Simulation summary

When CsGaSe₂ (space group C2/c, No. 15) is calculated with PET-OMAD-S (machine-learned potential), the lowest optical phonon at the zone centre (negative if imaginary) is 31.33 cm⁻¹.

We ran mBJ on ordered AgInSe₀.₅S₀.₅Te (space group P1, No. 1) and found that its calculated band gap is 1.1 eV.

We ran GGA-PBEsol on BaCa₂S₃ (space group Immm, No. 71) and found that its mean electron effective mass is 0.47 electron masses.

When ordered Ta₀.₂₅Nb₀.₇₅B (space group Cm, No. 8) is calculated with HSE, the elastic Debye temperature is 719.5 K.

We ran HSE on Mg₂ZrIn (space group P4/mmm, No. 123) (remark: doubtful) and found that its mean Fermi velocity is 5.307 10⁵ m/s.

When ZrCu₂Ga (space group P6₃/mmc, No. 194) is calculated with HSE (remark: doubtful: it includes the strain energy of another functional's geometry), the formation energy is -0.4 eV per atom.

When NbVMo₂ (space group Fm3̄m, No. 225) is calculated with PBEsol+SOC, the density of states within about 0.2 eV of the Fermi level is 0.685 states/eV per atom.

We ran HSE on ordered NaBa₀.₅Sr₀.₅Bi (space group P4̄m2, No. 115) (remark: without LO-TO splitting) and found that its highest zone-center phonon frequency is 155 cm⁻¹.